Calculated properties

Formula & Symmetry & Method & E_form [eV atom⁻¹] \\
\hline
RuSc₆N₄ & I4/mmm & r²SCAN & -1.7 \\
BaGe2P2 & P42mc & r2SCAN+rVV10 & -0.6 \\
Mg4NiO5 & I4/mmm & r2SCAN+U & -2.7 \\
Ru₃ZrSc₂ & Cmmm & r²SCAN & -0.7 \\
Ruddlesden–Popper Zr₂Ba₃O₇ & - & r²SCAN & -3.5 \\
Ta₄Ge₃As₅ & P-42m & GGA-PBEsol & -0.4 \\
SnAs2S2 & R-3m & r2SCAN+rVV10 & -0.3 \\
CaNH & R3m & vdW-DF3-opt2 & -0.9 \\
inverse spinel Ga₂NiO₄ & Imma & r2SCAN+U & -1.9 \\
Cu₃CsSe₃ & P6₃/mcm & r2SCAN+rVV10 & -0.3 \\
HfZr7O12S4 & P21 & r²SCAN & -3.2 \\
Al₂Fe₃Gd & P6/mmm & r²SCAN & -0.2 \\